Computed values

With r2SCAN, we obtain for trigonal ordered ZnS₀.₅Te₀.₅ (space group P3m1) (+1.2% (112̄0) biaxial strain) a strain energy per atom of 2.443 meV/atom and a direction-averaged in-plane stress σip (positive for tension) of 1.351 GPa.